Ge4Sn2S4TeSe [Cm]
functional: PBEsol
average volume per atom: 22.4 A^3/atom

Al2B6N5P3 [P3m1]
functional: GFN1-xTB (tight binding)
lowest ω_opt(Γ) (< 0 if imaginary): 81.18 cm⁻¹

ε-TiO, biaxially strained by +1.5% in the (0001) plane
functional: HSE06
calculated bandgap: 0.00 eV

MoGeSi [C2/c]
functional: r2SCAN
ΔE_f: -0.16 eV per atom